1. Ga3AlN2P2 (Cmm2): PET-OMAD-S (machine-learned potential) bulk modulus B 117 GPa
2. Ta3Zr3SiAs2 (P-62m): SevenNet-0 (machine-learned potential) bulk modulus B 151 GPa
3. GaAlCuO4 (Imma): PBEsol bulk modulus B 187 GPa
4. Mo2TiTe6 (C2/m): rVV10 bulk modulus B 39 GPa
5. Zn3MgTeS2Se (Amm2): PBEsol bulk modulus B 58 GPa
6. Ta2NbWC2 (P3m1): PBEsol bulk modulus B 277 GPa
7. SnGe3S8 (C2/m): PET-MAD-S 1.6+D3(BJ) (machine-learned potential) bulk modulus B 49 GPa
8. NaSrBa2 (Pmmm): PET-MAD-S 1.6 (machine-learned potential) (remark: doubtful: it relaxed to a cell whose proportions differ from the given one's by over 8%) bulk modulus B 8 GPa
9. AuSbO2 (P21/m): HSE06 (remark: doubtful: it relaxed to a cell whose proportions differ from the given one's by over 8%) bulk modulus B 25 GPa
10. B4AsP3 (P-43m): PBEsol bulk modulus B 162 GPa
11. Cu2YCaGe2 (P-3m1): HSE06 bulk modulus B 69 GPa
12. Mo7Ta (Im-3m): PBEsol bulk modulus B 273 GPa